Crystal & System & Theory & Remark & Segregation energy from the same sort of site in bulk CoSi₂ (negative if bound) at the most stable site [eV] \\
\hline
Ti substituting for Si at the Σ11 (113)[1-10] symmetric tilt grain boundary in fluorite CoSi2 & 1.07 solute atoms per nm² & DFT (PBEsol) & not checked against measurements & -0.52 \\